First-principles data

Q: What does r2SCAN meta-GGA give for a configurationally random alloy of Gd0.5Y1.5Ti2O7 [Fd-3m, no. 227]?
A: The mean sizes of spin moments in atomic spheres (Gd) is 6.83 μB.

Q: What does r2SCAN meta-GGA give for a random alloy of Cr0.75Fe0.25B4 [Pnnm]?
A: The mean sizes of spin moments in atomic spheres (Cr) is 0.13 μB and the mean sizes of spin moments in atomic spheres (Fe) is 0.21 μB.

Task: estimate the r2SCAN meta-GGA result for a random alloy of MnIr0.25Ga0.75 [P4/mmm].
Answer: mean sizes of spin moments in atomic spheres (Mn) 3.64 μB

Q: What does r²SCAN+U give for a random alloy of YTi0.125Al0.875O3 [Pnma]?
A: The mean sizes of spin moments in atomic spheres (Ti) is 0.66 μB.

Task: estimate the r2SCAN meta-GGA result for a random alloy of Zr0.875Mn0.125O2 [P21/c].
Answer: mean sizes of spin moments in atomic spheres (Mn) 2.52 μB

Task: estimate the r2SCAN meta-GGA result for a configurationally random alloy of LaGdO3 [P-3m1, no. 164].
Answer: mean sizes of spin moments in atomic spheres (Gd) 6.84 μB

Q: What does r²SCAN+U give for a configurationally random alloy of LuV0.25Fe0.75O3 [Pnma, no. 62]?
A: The mean sizes of spin moments in atomic spheres (Fe) is 3.93 μB and the mean sizes of spin moments in atomic spheres (V) is 1.43 μB.

Task: estimate the r²SCAN+U result for a configurationally random alloy of Ni0.25Cu0.75WO4 [P2/c, no. 13] (remark: The cell didn't keep the structure that is given, since it was strained by 5%, so its values are those of a distorted form).
Answer: mean sizes of spin moments in atomic spheres (Cu) 0.69 μB and mean sizes of spin moments in atomic spheres (Ni) 1.70 μB

Q: What does r2SCAN meta-GGA give for a configurationally random alloy of ScRuMn [P6_3/mmc, no. 194]?
A: The mean sizes of spin moments in atomic spheres (Sc) is 0.06 μB, the mean sizes of spin moments in atomic spheres (Ru) is 0.08 μB and the mean sizes of spin moments in atomic spheres (Mn) is 3.29 μB.

Task: estimate the r²SCAN+U+rVV10 result for a configurationally random alloy of VMo0.75P0.25O5 [P4/n, no. 85].
Answer: mean sizes of spin moments in atomic spheres (V) 0.50 μB

Task: estimate the r²SCAN+U result for a configurationally random alloy of SrMo0.25Fe0.75O3 [P4/mmm, no. 123].
Answer: mean sizes of spin moments in atomic spheres (Fe) 3.69 μB

Q: What does r²SCAN+U give for a configurationally random alloy of Y2Mo1.5Mn0.5O7 [Fd-3m, no. 227]?
A: The mean sizes of spin moments in atomic spheres (Mn) is 3.44 μB and the mean sizes of spin moments in atomic spheres (Mo) is 0.93 μB.

Task: estimate the r2SCAN meta-GGA result for a configurationally random alloy of Cr0.5Mo0.5 [Im-3m, no. 229].
Answer: mean sizes of spin moments in atomic spheres (Cr) 2.21 μB and mean sizes of spin moments in atomic spheres (Mo) 0.69 μB

Q: What does r2SCAN meta-GGA give for a configurationally random alloy of Ta2.5V2.5Ge3 [I4/mcm, no. 140]?
A: The mean sizes of spin moments in atomic spheres (Ta) is 0.05 μB and the mean sizes of spin moments in atomic spheres (V) is 0.73 μB.

Task: estimate the r2SCAN meta-GGA result for a random alloy of Mg1.762Ni0.238Si [Fm-3m] (remark: The cell didn't keep the structure that is given, since its atoms moved up to 1.0 Å from their sites, so its values are those of a distorted form).
Answer: mean sizes of spin moments in atomic spheres (Ni) 0.14 μB

Q: What does r2SCAN meta-GGA give for a configurationally random alloy of Zn0.25Mn0.75S [F-43m, no. 216]?
A: The mean sizes of spin moments in atomic spheres (Mn) is 4.13 μB.

Q: What does r2SCAN meta-GGA give for a configurationally random alloy of Hf0.75Nb0.25O2 [P2_1/c, no. 14]?
A: The mean sizes of spin moments in atomic spheres (Nb) is 0.43 μB.

Task: estimate the r²SCAN+U result for a configurationally random alloy of Ca0.25Sr0.75V4O9 [P4/n, no. 85].
Answer: mean sizes of spin moments in atomic spheres (V) 0.70 μB

Task: estimate the r2SCAN meta-GGA result for a configurationally random alloy of Hf0.5Mn0.5B2 [P6/mmm, no. 191].
Answer: mean sizes of spin moments in atomic spheres (Mn) 3.29 μB

Task: estimate the r²SCAN+U result for a configurationally random alloy of V1.25Ga0.75O3 [C2/c, no. 15].
Answer: mean sizes of spin moments in atomic spheres (V) 1.48 μB

Task: estimate the r²SCAN+rVV10 result for a configurationally random alloy of LaCo0.75Ru0.25Si [P4/nmm, no. 129].
Answer: mean sizes of spin moments in atomic spheres (Co) 0.63 μB

Q: What does r2SCAN meta-GGA give for a configurationally random alloy of Y0.5Gd1.5O3 [Ia-3, no. 206]?
A: The mean sizes of spin moments in atomic spheres (Gd) is 6.85 μB.

Q: What does r²SCAN+U give for a random alloy of Ni0.5Mg0.5O [Fm-3m]?
A: The mean sizes of spin moments in atomic spheres (Ni) is 1.68 μB.

Q: What does r2SCAN meta-GGA give for a configurationally random alloy of Mg0.625Ni0.375S [Fm-3m, no. 225]?
A: The mean sizes of spin moments in atomic spheres (Ni) is 1.42 μB.